We ran PBE on Mg3P2 (space group P-3m1) and found that its me* is 0.34 m₀.
When ZnGaInO4 (space group R3m) (-1% strain applied along the [11-20] axis) is calculated with PBEsol, the me* is 0.19 m₀. Experiment gives unstrained ZnGaInO4 (amorphous) an electron mass of 0.34 m_e.
When TiZrSr2O6 (space group P4/mmm) is calculated with mBJ, the me* is 0.79 m₀.
When 1:2 ordered perovskite Nb2MgBa3O9 (at p = 5 GPa) is calculated with WC, the me* is 0.69 m₀.
We ran WC on ZnPbSSe (space group R3m) and found that its me* is 0.46 m₀.
When Ge3N4 (space group P31c) is calculated with PBE, the me* is 0.24 m₀.
When Li2NaKSe2 (space group P4mm) is calculated with PBE+D3(BJ), the me* is 0.27 m₀.
When KSrVO4 (space group Pnma) (+1.5% biaxial strain in the (100) plane) is calculated with rSCAN (remark: doubtful), the me* is 5.48 m₀.